- theta-phase CuAl2, (101)[010] symmetric tilt GB, Sn on Cu site, solute concentration at the boundary of 1 atom/0.92 nm²: DFT (r2SCAN) (remark: not checked against measurements; a lower structure of the clean boundary exists) min E_seg vs. substitutional solute in bulk CuAl2 (E_seg < 0: segregation favored) -0.45 eV
- formation of MoH(O)(OH)I2 from MoO2I2 and H2 via gas-phase addition: ωB97X-D3(BJ) d(H–H) of the cleaved bond in the product 3.64 Å, bond order (Mayer) of the cleaved hydrogen–hydrogen bond in the reaction product 0.00, length of the newly formed Mo–H bond in the product 1.66 Å, Mayer bond index for the Mo-H bond formed in the product 0.87, length of the newly formed H–O bond in the product 0.97 Å, Mayer bond index for the H-O bond formed in the product 0.94
- an isolated pair of neutral As and Xe atoms, lowest electronic state found, relative to the separate atoms: scalar-relativistic PBE0 (remark: not checked against measurements) interaction potential at an internuclear distance of 0.3 Å 10466.7 eV, interaction potential at an internuclear distance of 0.35 Å 7111.4 eV, interaction potential at an internuclear distance of 0.4 Å 4970.6 eV, interaction potential at an internuclear distance of 0.45 Å 3500.0 eV, interaction potential at an internuclear distance of 0.5 Å 2543.9 eV, interaction potential at an internuclear distance of 0.6 Å 1448.5 eV
- BN (space group F-43m), (111) intrinsic stacking fault: DFT (r2SCAN) excess volume per unit fault area, ΔV/A 0.037 Å, fault-induced potential step ΔV (electron potential energy), crossing towards the cation face 0.082 eV
- monoclinic Ga2O3, C at an interstitial site, charge +2, C1 symmetry, local vibrational mode: the highest of 3, mainly a stretch of O-C: HSE06 at r2SCAN's lattice (remark: its lab check passed, but had no case like this) ω_harm 1520 cm⁻¹
- the gas-phase dissociative electron attachment e⁻ + B(allyl)Cl2 → B(allyl)Cl⁻ + Cl: CCSD(T)//ωB97X-D3(BJ) (remark: not checked against measurements) thermodynamic energy threshold E_thr at 0 K 3.00 eV
- gaseous SnF4(CO): PBE0-D3(BJ) dipole moment 2.84 D, energy of the highest occupied molecular orbital -11.68 eV, computed energy difference between the LUMO and the HOMO 8.76 eV, ZPE correction to the electronic energy 39.2 kJ/mol, S° at T = 298 K 401 J/(mol K), harmonic wavenumber of the most intense infrared absorption 670 cm⁻¹
- zincblende Si0.5Ge0.5, B at an interstitial site, an ordered alloy, charge -1, Cs symmetry, local vibrational mode: the 2nd highest of 5 found about its light atoms: DFT (r2SCAN) (remark: the defect has a further local mode, which wasn't calculated; may depend on the cell's size and k-points) ω_harm 662 cm⁻¹, harmonic wavenumber ν̃ after ¹¹B → ¹⁰B isotope substitution of the defect boron atom 688 cm⁻¹